Crystal & Space group & Theory & Remark & Energy of mixing ΔE_mix (reference states: KLaTi2O6 and KLaHf2O6, both in space group Fm-3m) [meV per atom] \\
\hline
KLaHfTiO6 & F-43m & HSE06 & doubtful: it includes the strain energy of another functional's geometry & 1.523 \\